{"formula": "Mo(C2H4)Cp2Cl adsorbed on Mo(110)", "xc": "rev-vdW-DF2", "remark": "some starts fell apart, so it may be short-lived", "shortest bond from adsorbate Mo to surface Mo [Å]": 2.49, "shortest bond from adsorbate C to surface Mo [Å]": 2.15, "shortest bond from adsorbate H to surface Mo [Å]": 2.11, "shortest bond from adsorbate Cl to surface Mo [Å]": 2.60, "longest Mo-C bond length within the adsorbate [Å]": 2.52, "longest C-C bond length within the adsorbate [Å]": 1.52}